First-principles data

We ran DFT-r2SCAN on silicon carbide in F-43m (in tension along [210], other stresses relaxed) (remark: this method missed its lab check) and found that its ideal tensile strength σ_ideal at the first Cauchy stress maximum is 61.4 GPa and its σ_ideal/E is 0.143.
We ran DFT-r2SCAN on gallium antimonide in F-43m (in tension along [111], other stresses relaxed) (remark: this method missed its lab check; in r2SCAN an instability sets in before the peak) and found that its ideal tensile strength σ_ideal at the first Cauchy stress maximum is 9.92 GPa and its σ_ideal/E is 0.097.
When niobium trialuminide in I4/mmm (D022 structure, under a constant hydrostatic pressure of 4 GPa, in tension along [100], other stresses relaxed, stress and strain counted from the hydrostatic state) is calculated with DFT-r2SCAN (remark: not checked against measurements; in r2SCAN an instability sets in before the peak), the ideal tensile strength σ_ideal at the first Cauchy stress maximum is 26.6 GPa and the engineering strain at the peak of the tensile stress–strain curve is 15 %.
We ran RPBE on Ni substituting for Cu at the Σ5 (210)[001] symmetric tilt grain boundary in fcc Cu (one Ni atom per 0.14 nm² of boundary, pulled along its normal at 0 K with the lateral lattice held, 30-site bicrystal 3.6 Å across at its narrowest with boundaries 12 Å apart) (remark: not checked against measurements; the boundary hardly binds this guest, so it's unlikely to reach this coverage; usually a few % past an instability) and found that its ideal tensile strength (maximum normal stress) is 14.4 GPa.
When gallium(II) sulfide in P6_3/mmc (β-GaS-type structure, in tension along [0001], other stresses relaxed) is calculated with rev-vdW-DF2 (remark: the same calculation in r2SCAN+rVV10 missed its lab check), the ideal tensile strength σ_ideal at the first Cauchy stress maximum is 1.25 GPa.
When copper iodide in F-43m (in tension along [111], other stresses relaxed) is calculated with HSE06 on r²SCAN geometries (remark: the same calculation in r2SCAN missed its lab check; the functionals may not fail in the same way), the ideal strength in tension, estimated at the strain where the r2SCAN stress peaks is 5.53 GPa.
When KTO in Pm-3m (cubic perovskite structure, in tension along [100], other stresses relaxed) is calculated with HSE06 on r²SCAN geometries (remark: the same calculation in r2SCAN missed its lab check; in r2SCAN an instability sets in before the peak), the ideal strength in tension, estimated at the strain where the r2SCAN stress peaks is 33.5 GPa.
We ran DFT-PBEsol on Ni3Sn4 in C2/m (Ni3Sn4-type structure, axes b < c < a, β = 105°, in tension along [001], other stresses relaxed) (remark: the same calculation in r2SCAN missed its lab check) and found that its ideal tensile strength σ_ideal at the first Cauchy stress maximum is 7.37 GPa.